First-principles data

HSE06 gives Zr3Sb4 (zirconium antimonide) in I4/mmm a density of states within about 0.4 eV of the Fermi energy of 0.399 states/eV per atom. r2SCAN+SOC gives a substitutional Zr impurity at the Nb site (Zr_{Nb}) (next to 3 C and 3 N) in TaNb2CN2 in P-6m2 (1 out of 16) a density of states within about 0.4 eV of the Fermi energy of 0.328 states/eV per atom. PBEsol predicts that the (11-20) surface of Ge3Si2C in P3m1 (5.6 Å film) has a specific surface energy of 0.76 J m-2. PBEsol gives the (111) surface of ThS2 in Fm-3m (11.4 Å film) a specific surface energy of 0.55 J m-2. PBEsol predicts that a neutral Ge-on-Si antisite (next to 4 Sn) in Sn5GeSi4 in Cm (30-atom cell, from the pure elements) has a formation energy of -0.21 eV. r2SCAN predicts that a neutral As-on-P antisite (site 2 of 2) in In7P2As4Sb in P1 (42-atom cell) has a calculated electronic gap between occupied and empty levels of 0.000 eV. AM05 predicts that a substitutional Sn impurity at the Al site (Sn_{Al}) (site 1 of 7) in GaAl7P7As in Cm (1 out of 14) (remark: doubtful: it includes the strain energy of another functional's geometry) has a substitution energy E_sub of 1.79 eV. MGGAC gives intermetallic YNi3Ga2 in P6/mmm a density of states within about 0.4 eV of the Fermi energy of 0.522 states/eV per atom. vdW-DF2 predicts that LuInO3 (lutetium indium oxide) in Pnma has a calculated band gap of 2.72 eV. r2SCAN+SOC gives the (010) surface of Nb2WMo3 in Cmmm (20.2 Å film) a calculated band gap of 0.00 eV. r2SCAN predicts that a (10-10)-oriented surface of intermetallic Mg3La3Pd2In in P-62m (d_slab = 19.6 Å) has a density of states within about 0.2 eV of the Fermi energy of 0.738 states/eV per atom. PBEsol gives Rb2Cd2OSeS in P-1 a calculated band gap of 1.43 eV. PET-OMat-S (machine-learned potential) gives intermetallic FeCoPtNi in I-4m2 (remark: without LO-TO splitting) a maximum zone-center phonon frequency (no LO-TO splitting) of 227 cm⁻¹. SOGGA predicts that intermetallic Rh3Sn in Fmmm has a density of states within about 0.4 eV of the Fermi energy of 1.069 states/eV per atom. LDA predicts that CsCl-type cobalt aluminide has a density of states within about 0.4 eV of the Fermi energy of 0.501 states/eV per atom. N12 gives intermetallic Zr2PtPd in Pmn2_1 a density of states within about 0.4 eV of the Fermi energy of 0.862 states/eV per atom. rMGGAC gives a (100)-oriented surface of SnSeTe in C2/m (d_slab = 17.5 Å) a density of states within about 0.2 eV of the Fermi energy of 0.207 states/eV per atom. LDA gives Br substituting for B (5-fold site) in MgB4 in Pnma (1 in 32) a substitution energy E_sub of 4.96 eV. PBEsol predicts that a (10-10)-oriented surface of Ca3NiAl3Si2 (calcium nickel aluminum silicide) in P-62m (d_slab = 17.7 Å) has a specific surface energy of 1.18 J m-2. HSE06+D3 predicts that MgGa2Te4 (magnesium gallium telluride) in R-3m has a calculated band gap of 0.67 eV. HSE06 predicts that a (10-10)-oriented surface of intermetallic Ta4Nb5 in P-3m1 (d_slab = 8.0 Å) has a calculated band gap of 0.00 eV. r2SCAN+SOC predicts that a substitutional Pt impurity at the Pd site (Pt_{Pd}) (4-fold site) in Co3Pd2CuSe8 (cobalt palladium copper selenide) in R3m (1 out of 4) has a density of states within about 0.4 eV of the Fermi energy of 0.413 states/eV per atom. r2SCAN+D3(BJ) gives a two-dimensional crystal of scandium oxybromide (ScOBr) in Pmmn (3-layer slab) an electron effective mass of 1.10 m0. HSE06 predicts that a neutral Pt vacancy in Hf2VPtN in P4/mmm (30-atom cell) has a total spin magnetic moment of the cell of 8.931 Bohr magnetons and a highest spin moment of any atom of 1.630 Bohr magnetons.